Calculations on trigonal Nb₃AtBr₇ [P3m1] with HSE06 yield a computed band gap of 1.14 eV.

With r2SCAN, we obtain for tetragonal CaCuBN [P4/nmm] a computed band gap of 0.00 eV.

With HSE06, we obtain for triclinic CaBi₁₅Ti₁₂O₄₈ [P1] a computed band gap of 0.88 eV.

With HSE06, we obtain for V2O2F3 [P-1] a computed band gap of 2.04 eV.

Calculations on tetragonal ScIn₈ [I4/mmm] with r2SCAN yield a computed band gap of 0.00 eV.

With HSE06, we obtain for LaTiO2N [P21] a computed band gap of 2.50 eV.

Calculations on tetragonal Cd₂SiTe₄ [I-42m] with r2SCAN+rVV10 yield a computed band gap of 1.87 eV.

Calculations on LiRaSb [P63/mmc] with HSE06 yield a computed band gap of 1.37 eV.

Calculations on Ca2Rh4PdSb3 [P-4m2] with r2SCAN yield a computed band gap of 0.00 eV.

With HSE06, we obtain for Hf7TiO16 [P1] a computed band gap of 4.75 eV.

Calculations on rhombohedral InSbTe₃ [R3m] with HSE06 yield a computed band gap of 0.30 eV.

Calculations on monoclinic C₆H₄Cl₂O₂ [P2₁/c] with HSE06 yield a computed band gap of 4.79 eV.

Calculations on trigonal Rb₃Cd₂ZnF₉ [P-3m1] with HSE06 yield a computed band gap of 5.51 eV.

With HSE06, we obtain for triclinic Cr₄O₇ [P-1] a computed band gap of 0.33 eV.

Calculations on monoclinic SrCa₃Sn₄O₁₂ [Pm] with HSE06 yield a computed band gap of 3.98 eV.

Calculations on Ag4SbSe [P4/mmm] with r2SCAN yield a computed band gap of 0.00 eV.

Calculations on cubic LiTiIrSi [F-43m] with HSE06 yield a computed band gap of 1.82 eV.

Calculations on tetragonal Rb₂SeI₄ [I4/mmm] with r2SCAN+rVV10 yield a computed band gap of 1.62 eV.

Calculations on Ca3Ir2Ge4 [C2/m] with r2SCAN yield a computed band gap of 0.00 eV.

Calculations on monoclinic Y₂Co₂Sn [C2/c] with HSE06 yield a computed band gap of 0.00 eV.

Calculations on trigonal Li₂ZrF₆ [P-31m] with GW (G0W0 from r2SCAN) yield a computed band gap of 11.59 eV.

With HSE06, we obtain for triclinic BaTi₁₀O₂₀ [P-1] a computed band gap of 1.21 eV.

With HSE06, we obtain for Ra2TeSe [R-3m] a computed band gap of 2.64 eV.

With HSE06, we obtain for monoclinic Bi₆MgO₇(PO₄)₂ [C2] a computed band gap of 4.20 eV.

Calculations on monoclinic Hf₃N₄ [C2/m] with GW (G0W0 from r2SCAN) yield a computed band gap of 1.93 eV. Experimentally, Hf3N4 (cubic (c-Hf3N4), I-43d) has a band gap of 1.8 eV.

With HSE06, we obtain for triclinic Re₃Se₄Cl [P-1] a computed band gap of 1.71 eV. Measurements on it find an optical gap of 1.48 eV (indirect, exfoliated multilayer flakes).

With HSE06, we obtain for rhombohedral Ag₂GeTeO₆ [R3] a computed band gap of 2.00 eV.

Calculations on monoclinic C₁₀H₁₈CaCl₂F₂N₂O₄ [P2₁] with HSE06 yield a computed band gap of 6.25 eV.

With r2SCAN+rVV10, we obtain for monoclinic CsK₂BiCl₆ [C2/c] a computed band gap of 4.26 eV.

With HSE06, we obtain for Ru(CO)6(BF4)2 [I4/m] a computed band gap of 7.17 eV.

With r2SCAN, we obtain for orthorhombic Ba₃Ca₃Cr₂N₈ [P2₁2₁2₁] a computed band gap of 1.92 eV.

With r2SCAN, we obtain for tetragonal TmB₂C₂ [P4/mbm] (remark: 4f levels left out) a computed band gap of 0.00 eV.